compound  symmetry  functional  max. long-lived d moment (PM state) [μB]  maximum instantaneous local moment of a d shell [μB]  effective mass enhancement
orthorhombic vanadium disilicide (VSi₂)  Cmcm, no. 63  PBEsol+DMFT  0.221  1.824  1.217